1. C diffusion along the coincidence interface of Cu(111) with bcc Ta(110), matched at 14:10 surface cells, rotated by 10.2°, Ta strained by 3.1% and -2.7%: r2SCAN meta-GGA (remark: this method missed its lab check; an idealized interface) energy of the substitutional C above the most stable state of C there 0.35 eV
2. clean (001)-oriented monoclinic ZrO2 surface, surface O atom (bonded to 2 Zr, and to Mo of the adsorbate; 0.4 Å above the adsorbate-free surface's top heavy atom; one of 2 alike) beside reacted MoO2Cl2 (split into ClMoO2 (on O and Zr) and Cl (on Zr)), at a coverage of 0.93/nm²: r2SCAN+rVV10 (remark: the surface is metastable, as it has a lower form; other products may be lower) shortest bond length O-Zr 2.14 Å, longest bond length O-Zr 2.20 Å, bond length O-Mo (to the adsorbate) 1.94 Å
3. non-crystalline Hf2Si2O5N2, reaction Si-O + H2 → Si-H + H-O of one molecule with one Si-O bond, at one 1.63 Å bond picked for a low product, with the attacked Si bonded to 1 O and 3 N, and the leaving O to 1 Si and 2 Hf at angles of 123° and 126° to the bond, before the molecule comes: r2SCAN+rVV10 (remark: a learned potential made the glass) Bader charge of the attacked Si 3.12 e, Bader charge of the leaving O -1.53 e
4. H-Si(100)(2×1) with one Si-H bond on each dimer atom, one impact of a neutral 25 eV Ne atom, θi = 0°, b = 1.92 Å from Si at −1.2 Å and 0.14 Å from Si at −2.5 Å relative to the top, T_slab = 0 K, depth positive below the host's top atom and negative above: r2SCAN molecular dynamics (remark: the slab is thin for this impact; one trajectory, not a mean) depth of the projectile (at 27.1 fs) 1.39 Å, depth of the projectile (at 35.1 fs) 1.46 Å, depth of the projectile (at 69.8 fs) 0.53 Å, depth of the projectile (at 105 fs) -0.51 Å, depth of the projectile (at 140.2 fs) -1.61 Å, depth of the projectile (at 175.4 fs) -2.72 Å
5. α-cristobalite SiO2(101) with 4.9 OCH3 per nm², O atom (in OH; bonded to H, and to C of the surface; accepting an H bond from O, donating an H bond to O) of reacted H2O (split into CH4O (with CH3 from the slab, with no bond to the surface) and H (on O)), coverage 0.61 per nm²: r2SCAN ΔSCF on r2SCAN+rVV10 geometries (remark: not checked against measurements; other products may be lower) core-level O 1s binding-energy shift (relative to O bonded to 2 H in gaseous H2O) -2.20 eV, initial-state part of the O 1s shift (relative to O bonded to 2 H in gaseous H2O) -0.14 eV, final-state (screening) part of the O 1s shift (relative to O bonded to 2 H in gaseous H2O) -2.06 eV
6. dissociation of adsorbed HCHO into CH2* and O* on Al-terminated ZrAl3(110) (D0₂₃ structure): rev-vdW-DF2 C-O distance in the transition state (breaking bond) 1.79 Å, magnitude of the transition state's imaginary frequency (rigid slab) 556 cm-1, net Bader charge on the adsorbate in the transition state -1.87 e, zero-point correction to the forward barrier -0.06 eV
7. monoclinic HfO2 (P2_1/c, no. 14), Ba–F defect pair (Ba_Hf–F_O), on O bonded to 3 Hf at 2.08 Å on average, magnetization 1 μB per cell at charge -2 and 0 μB per cell at charge -3: HISS (remark: it has rearranged away from the named sites; one charge is never the lowest (negative U); the host also self-traps holes; such values missed their lab check) emission width at 0 K (hole capture at charge -3) 0.50 eV
8. InP (F-43m), Si on P's site at the P core of the perfect 60° dislocation, Burgers vector 1/2⟨110⟩, line along ⟨110⟩, glide plane (111), core structure: glide set, with a 5/7 ring and a single period, one defect per 16.7 Å of line: HSE06 on r2SCAN geometries (remark: the same calculation in r2SCAN missed its lab check in Si; includes the potential of a charged line, which depends on the cell) binding energy to the dislocation (positive if they attract, Fermi level 0.81 eV above the valence band) 1.50 eV, binding energy to the dislocation (positive if they attract, Fermi level 1.2 eV above the valence band) 0.72 eV
9. SiH3N(CH3)2* on Si-terminated IrSi(011) (b < a < c) at a preadsorbed F coverage of 5.1 nm⁻², simulation cell of 1.57 nm² in the surface plane: r2SCAN+rVV10//rev-vdW-DF2 (remark: the same calculation in rev-vdW-DF2 missed its lab check on clean surfaces; it may split as it lands; a pose with a barely broken bond is lower; an adsorbed state may be short-lived) change in adsorption energy from the clean surface (positive if weaker) 0.46 eV
10. the aqueous cleavage of the Si-O bond of Si(OH)3-OSO2OH (a cluster model of SiO2 in sulfuric acid) by H2PO4⁻, 3 further explicit waters, etchant at 1 mol/L, associative path: ωB97M-V/C-PCM//B3LYP-D4 (remark: this method missed its lab check) Gibbs energy of the reactant complex relative to the separated reactants (25 °C) -69.8 kJ/mol, Gibbs energy of the first transition state relative to the separated reactants (Si-O forms, 25 °C) -46.8 kJ/mol, Gibbs energy of the intermediate relative to the separated reactants (adduct, 25 °C) -60.4 kJ/mol, Gibbs energy of the second transition state relative to the separated reactants (Si-O breaks, 25 °C) -36.8 kJ/mol, Gibbs energy of the product complex relative to the separated reactants (25 °C) -98.3 kJ/mol
11. F diffusion in Ir toward the stepped (211) surface, adsorbate density 5.5 F nm⁻² (4/cell), subsurface-to-surface path of the weakest-bound atom between its lowest-energy sites, initial depth up to 2.15 Å, remaining adsorbates on the surface: BEEF-vdW on rescaled rev-vdW-DF2 geometries (remark: not checked against measurements; a host atom moved far off its site; metastable, as a structure with a displaced host atom lies lower; the saddle leads to a state with a displaced host atom) overall barrier (without zero-point energy) 0.07 eV
12. In/Gd co-doped rocksalt AlN with 16.7% In and 16.7% Gd on the cation sites, 0 GPa, Al32In8Gd8N48 quasirandom supercell, single configuration: r2SCAN+rVV10 (remark: not checked against measurements) lattice constant a 4.390 Å
13. a-InGaZnO (In:Ga:Zn = 1:3:2), O atom (bonded to 2 In and 2 Ga; 3.91 Å from the defect) at an O vacancy with one H 2.1 Å away (charge -1; as H on metal; the missing O was bonded to 1 In, 1 Ga and 1 Zn; the metals nearest to the vacant site are Zn at 1.5 Å, Ga at 1.6 Å, In at 2.4 Å, Ga at 3.1 Å and Zn at 3.3 Å): r2SCAN meta-GGA (remark: not checked against measurements; a learned potential made the glass; the structure isn't a minimum in HSE06; metals trap two of the electrons, and in HSE06 such forms are almost never as stable as charge +1; without the cell's charged background, about 0.2 eV higher per unit of positive charge; with the core hole its sign may differ) initial-state O 1s binding-energy shift (relative to its element's mean in the defect-free film) 0.38 eV, initial-state O 1s binding-energy shift (relative to the same atom without the defect) -0.04 eV
14. amorphous In-Zn-O with In:Zn = 1:5, Zn atom (bonded to 4 O; 2.74 Å from the defect) at an O vacancy holding one H (charge +1; as H on metal; the missing O was bonded to 2 In and 2 Zn; nearest metals Zn at 1.9 Å, In at 2.2 Å, In at 2.4 Å, Zn at 2.7 Å and Zn at 3.6 Å): HSE06 on r2SCAN geometries (remark: such values missed their lab check; a learned potential made the glass) quadrupole coupling C_Q of ⁶⁷Zn -26.2 MHz
15. Mo (Im-3m), ordered alloy with V on 1 of 16 Mo sites, neutral Mo15V cell of symmetry Pm-3m, in tension along [100], other stresses relaxed: RPBE true tensile stress (at 1% tensile strain) 3.58 GPa, true tensile stress (at 2.5% tensile strain) 8.48 GPa, true tensile stress (at 5% tensile strain) 15.7 GPa, true tensile stress (at 7.5% tensile strain) 21.7 GPa, true tensile stress (at 10% tensile strain) 25.7 GPa, true tensile stress (at 11.2% tensile strain) 26.8 GPa
16. AlN(0001) with 0.75 F per top-layer Al atom, N atom (bonded to 2 H and C, and to Al of the surface; donating 2 H bonds to F) of intact adsorbed aniline, at a coverage of 1.00/nm²: HSE06 ΔSCF on r2SCAN+rVV10 geometries (remark: its lab check passed, but had no case like this; the slab has an unscreened polarization field; the slab's own field lowers the top's lines by roughly 0.55 eV against the substrate's; a bond of the surface opens) core-level N 1s binding energy (from the vacuum level of the adsorbate-free surface, calibrated to one measured line) 407.11 eV, core-level N 1s binding-energy shift (relative to the substrate's own line) 3.62 eV